Calculated properties

Q: What does r2SCAN, against HSE06's band edges give for substitutional Pd on the Ga site in Sr3Ga2O6 (I4/mmm, tetragonal)?
A: The EC − ED is 2.21 eV, the EA − EV is 1.71 eV and the depth of the defect's deepest level from the nearer band edge is 1.14 eV.

Task: estimate the DFT-r2SCAN result for the (1 -1 0) facet of Bi15PdSc16S48 (P1, triclinic) (remark: may be polar).
Answer: E_surf 0.4 J/m²

Q: What does a fit to the RPA's screening (on r2SCAN's bands) give for Sr3Sc4O9 (R3, rhombohedral)?
A: The screening parameter is 1.41 Å⁻¹.

Q: What does DFT-r2SCAN give for SrCo2O4 (P21/m)?
A: The volume per atom is 11 Å³/atom.

Q: What does HSEsol give for Ba3SrHfO6 (R-3c, rhombohedral)?
A: The net magnetic moment μ is 0.0 μ_B/atom.

Q: What does r2SCAN+rVV10 give for the (0001) surface of K3Ag3As2 (R-3m)?
A: The E_surf is 0.4 J/m².

Q: What does r2SCAN+rVV10 give for an interstitial B atom in RbIr2Sb2 (I4/mmm, tetragonal)?
A: The ΔV_rel(B_i) is 19.7 Å³ and the change in the cell's net magnetic moment due to a single boron interstitial is 0.00 μ_B.

Q: What does a learned potential, on slabs that it relaxed and DFT didn't give for BaNi4O8 (R-3m, rhombohedral)?
A: The weighted surface energy ⟨γ⟩ from the Wulff construction (slabs optimised with an ML potential, not with DFT) is 0.88 J/m², the relative area of the predominant {hkl} family on the equilibrium crystal shape (ECS), from MLIP-optimized slabs without DFT reoptimization is 58 %, the flatness of the equilibrium crystal shape from slabs relaxed with a machine-learning potential rather than DFT is 1.15, the Wulff shape elongation (MLIP-relaxed slabs, no DFT relaxation) is 1 and the Wulff particle sphericity Ψ (surface slabs relaxed by a machine-learning force field, not DFT) is 0.90.